WC-type molybdenum mononitride (11-20) (P-6m2), film thickness 10.0 Å / PBEsol / γ_surf 2.25 J/m^2
Li3Bi (P63/mmc), (0001) surface, 12.7 Å film / PBEsol / γ_surf 0.37 J/m^2